Calculated properties

[Zr(CHO₂)(OH)₃(H₂O)₂] in aqueous solution (octahedral, singlet, ligand bound by 1 carboxyl O; ligand, in any protonation state: formate) was studied in B3LYP-D4/C-PCM with 12 explicit outer waters, where its mean bond length from Zr to the ligand's carboxyl O equals 2.211 Å, its mean bond length from Zr to hydroxide equals 2.010 Å, its mean bond length from Zr to water equals 2.294 Å, its number of hydrogen bonds donated to the outer waters equals 6 and its number of hydrogen bonds accepted from the outer waters equals 6.

aqueous [Zr(C3H2O4)2(H2O)4] (square antiprismatic, singlet, ligand bound by 4 carboxyl O; ligand, in any protonation state: malonate) was studied in B3LYP-D4/C-PCM with 12 explicit outer waters, where its mean bond length from Zr to the ligand's carboxyl O equals 2.152 Å, its mean bond length from Zr to water equals 2.292 Å, its number of hydrogen bonds donated to the outer waters equals 6 and its number of hydrogen bonds accepted from the outer waters equals 6.

Within B3LYP-D4/C-PCM with 12 explicit outer waters, [Zr(C₂H₄NO₂)(OH)₃(H₂O)] in aqueous solution (octahedral, singlet, ligand bound by 1 amine N and 1 carboxyl O; ligand, in any protonation state: glycinate) is found to have a mean bond length from Zr to the ligand's carboxyl O of 2.192 Å, a mean bond length from Zr to the ligand's amine N of 2.390 Å, a mean bond length from Zr to hydroxide of 2.012 Å, a mean bond length from Zr to water of 2.338 Å, a number of hydrogen bonds donated to the outer waters of 6 and a number of hydrogen bonds accepted from the outer waters of 7.